Computed values

crystal  space group  case  measured  theory  remark  result
(001) C54 TiSi2 surface  -  -  TiSi2 (Fddd): work function = 3.95 eV  GGA-PBEsol  -  work function 3.74 eV
Zn2GaPN4  I-4  neutral Ga vacancy, Ga-rich  -  r²SCAN  -  formation energy E_f 7.04 eV
Mn9FeCo8Al18  C2/m  -  -  GGA-PBEsol  -  compression modulus 167 GPa
(11-20) As2 Mg2 Zn1 surface  P3m1  -  -  r2SCAN+rVV10  a learned potential puts a cut that couldn't be used 0.22 J/m² lower  semilocal electron affinity χ = E_vac − EC 3.41 eV; ionisation potential from a semi-local functional 4.37 eV